Mg$_{4}$ZnCdSe$_{6}$ in C2 was studied in HSE06+BSE, where its median optical transition energy equals 5.049 eV.

Mg$_{2}$Pb$_{3}$Se$_{3}$S$_{2}$ in Imm2 was studied in SevenNet-0 (machine-learned potential), where its volume equals 25.3 Å³/atom.

Within HSE, ordered InAs$_{0.5}$P$_{0.5}$ in P4/mmm (sheared by +1.5% between the [001] and [110] axes) (remark: doubtful) is found to have an average Fermi velocity of 7.828 10⁵ m/s.

ordered Al$_{0.5}$Ga$_{0.5}$Te in Cm (-3% (001) biaxial strain) was studied in HSE06+D3, where its maximum distance from Ga to its first-shell neighbors equals 2.664 angstrom and its strain component in the direction normal to (001) equals 1.563 %.